Li2SOH2 (space group Pm)
functional: MACE-MPA-0 (machine-learned potential)
energy relative to the Pmn21 ordering: 5.468 meV/atom

S (space group Pm-3m)
functional: MACE-MPA-0 (machine-learned potential)
single-crystal elastic constant C11: 78.07 GPa
single-crystal elastic constant C12: 108.0 GPa
single-crystal elastic constant C44: 19.98 GPa